{"compound": "the reaction Mo(N(CH3)2)2(NH3)* → Mo(N(CH3)2)2* + NH3* on Mo/N-terminated β-Mo2N(001)", "method": "rev-vdW-DF2", "Mo-N distance in the transition state (breaking bond) [Å]": 4.34, "magnitude of the transition state's imaginary frequency (rigid slab) [cm-1]": 44, "net Bader charge on the adsorbate in the transition state [e]": -0.47, "zero-point correction to the forward barrier [eV]": -0.09}